Li2BiPuS4 (lithium bismuth plutonium sulfide) in P2/m
functional: r2SCAN shifted to the HSE06 gap
index of refraction for 589 nm light polarized perpendicular to the bc-plane: 2.63
refractive index at 589 nm for light polarized along c: 2.77
refractive index n_b at 589 nm: 2.84

Pd7AgSb2 (palladium silver antimonide) in I4/mmm
functional: r²SCAN
number of 4d electrons per palladium atom in filled states: 9.4
occupied Pd 4d band center relative to the Fermi level: -2.82 eV
number of 4d electrons per silver atom in filled states: 9.8
occupied Ag 4d band center relative to the Fermi level: -4.20 eV
number of 5s electrons per antimony atom in filled states: 1.6
occupied Sb 5s band center relative to the Fermi level: -10.25 eV

NaLiAg2Cl4 (sodium lithium silver chloride) in Pmn2_1
functional: r2SCAN+rVV10
average Bader volume of Na: 8.9 Å³
average Bader volume of Li: 4.0 Å³
average Bader volume of Ag: 18.7 Å³
average Bader volume of Cl: 27.9 Å³

CsSr2Br5 (cesium strontium bromide) in Immm
functional: r2SCAN+rVV10
V/N: 35.5 Å3/atom

LuP3O9 in Cc
functional: r²SCAN
C46: 8.4 GPa

indium(III) selenide in R-3
functional: HSE
calculated direct gap E_g^dir: 0.60 eV
calculated fundamental gap including spin–orbit effects: 0.39 eV
calculated E_g^dir (with SOC): 0.46 eV
measured: In2Se3 (phase not stated): smallest direct gap 1.42 eV (direct), band gap 1.3 eV (indirect, bulk)

intermetallic Au3Ga2Bi2 in C2/m
functional: r²SCAN
formation energy from the elements: -0.07 eV/atom

BaAgGaGe2 (barium silver gallium germanide) in I-4m2
functional: r²SCAN
number of 5p electrons per barium atom in filled states: 6.0
occupied Ba 5p band center relative to the Fermi level: -13.86 eV
number of 4d electrons per silver atom in filled states: 9.8
occupied Ag 4d band center relative to the Fermi level: -5.18 eV
number of 4s electrons per gallium atom in filled states: 1.3
occupied Ga 4s band center relative to the Fermi level: -6.33 eV

intermetallic MgNbRhZn in F-43m
functional: r²SCAN
average Bader volume of Mg: 5.2 Å³
average Bader volume of Nb: 15.8 Å³
average Bader volume of Rh: 24.4 Å³
average Bader volume of Zn: 16.9 Å³

BaNi2As4 (barium nickel arsenide) in Immm
functional: r²SCAN
resistivity–mean free path product along the worst axis: 46.6 ×10⁻¹⁶ Ω m²

Ba4AlAs4 (barium aluminum arsenide) in P4_2/nmc
functional: r2SCAN+rVV10
absorption cross section per unit volume of a small sphere in water from 400 to 700 nm: 9.4 μm²/μm³
absorption cross section per unit volume of a small sphere in water from 700 to 1350 nm: 4.6 μm²/μm³

intermetallic Y4CoAl in F-43m
functional: r²SCAN
mean net atomic charge of Y from Bader analysis: 1.08 e
mean net atomic charge of Co from Bader analysis: -2.49 e
mean net atomic charge of Al from Bader analysis: -1.59 e